{"compound": "AgHfSbSe4", "space_group": "P4122, No. 91", "method": "HSE06 hybrid DFT", "calculated smallest direct gap [eV]": 1.62, "calculated band gap including spin-orbit coupling [eV]": 1.47, "density ρ [g/cc]": 6.41, "energy above the convex hull of competing phases [meV per atom]": 9}
{"compound": "OsC3O3ClF", "space_group": "P31, No. 144", "method": "PBE0", "calculated smallest direct gap [eV]": 5.39, "density ρ [g/cc]": 2.65}
{"compound": "Na3Al2H6F3", "space_group": "P63/m, No. 176", "method": "HSE06 hybrid DFT", "calculated smallest direct gap [eV]": 5.22}
{"compound": "Cs2Mg2Se2S", "space_group": "I4/mmm", "method": "HSE06 hybrid DFT", "calculated smallest direct gap [eV]": 2.89, "calculated band gap including spin-orbit coupling [eV]": 2.50, "density ρ [g/cc]": 3.96, "energy above the convex hull of competing phases [meV per atom]": 167}
{"compound": "CsLa2CuTeSe3", "space_group": "Cmcm, No. 63", "method": "HSE06 hybrid DFT", "calculated smallest direct gap [eV]": 2.04, "calculated band gap including spin-orbit coupling [eV]": 1.86}
{"compound": "Ca3Lu2O6", "space_group": "P-3m1", "method": "HSE06 hybrid DFT", "calculated smallest direct gap [eV]": 5.76}
{"compound": "BeInAl2AsSe3S", "space_group": "P1, No. 1", "method": "r2SCAN meta-GGA", "calculated smallest direct gap [eV]": 2.73, "calculated band gap including spin-orbit coupling [eV]": 2.64}
{"compound": "SrCaBN2Cl", "space_group": "Pnma, No. 62", "method": "HSE06 hybrid DFT", "calculated smallest direct gap [eV]": 4.33}
{"compound": "α-lithium metaaluminate", "space_group": "R-3m, No. 166", "method": "HSE06 hybrid DFT", "calculated smallest direct gap [eV]": 8.58, "density ρ [g/cc]": 3.43, "energy above the convex hull of competing phases [meV per atom]": -81, "lab value": "density = 3.401 g/cm³ (α)"}
{"compound": "scheelite hafnium germanate", "method": "r²SCAN+rVV10", "calculated smallest direct gap [eV]": 5.15}
{"compound": "Li2UMo2O10", "space_group": "P-1, No. 2", "method": "HSE06 hybrid DFT", "calculated smallest direct gap [eV]": 4.64}
{"compound": "Cu6Zn7Al4Se8S8", "space_group": "P1, No. 1", "method": "HSE06 hybrid DFT", "calculated smallest direct gap [eV]": 2.02}
{"compound": "NiAlBO4", "space_group": "Pnma, No. 62", "method": "r²SCAN+U", "calculated smallest direct gap [eV]": 4.31}
{"compound": "Cd2TeSe", "space_group": "Cmmm, No. 65", "method": "HSE06 hybrid DFT", "calculated smallest direct gap [eV]": 1.59}
{"compound": "Sr3Ca3Pb8S14", "space_group": "Pm, No. 6", "method": "HSE06 hybrid DFT", "calculated smallest direct gap [eV]": 2.44}
{"compound": "KB4CN3", "space_group": "Pmm2, No. 25", "method": "HSE06 hybrid DFT", "calculated smallest direct gap [eV]": 2.86}